Simulation summary

Calculations on wurtzite InSb ([11-20], [0001] shear strain component = +2.25%) with PET-MAD-S 1.6 (machine-learned potential) yield a strain energy of 0.928 meV per atom and a shear stress of 0.369 GPa.